Computed values

Formula & Space group & Theory & Remark & net magnetic moment μ [μ_B/atom] \\
\hline
GdAgTe2 & P3m1 & DFT (r2SCAN) & - & 0.00 \\
KI5O13 & P1 & r2SCAN+rVV10 & - & 0.00 \\
4H-SnS2 & P63mc & r2SCAN+rVV10 & - & 0.00 \\
Cs2GeBrCl3 & Aem2 & r2SCAN+rVV10 & - & 0.00 \\
NaSr2Ca2 & P63/mmc & DFT (r2SCAN) & the magnetic order is undecided & 0.06 \\
GaBiCs2Br6 & Fm-3m & r2SCAN+rVV10 & - & 0.00 \\
Na4HgBi2 & R-3m & optB88-vdW & - & 0.00 \\
AlSrHO2 & Ima2 & r2SCANh & - & 0.00 \\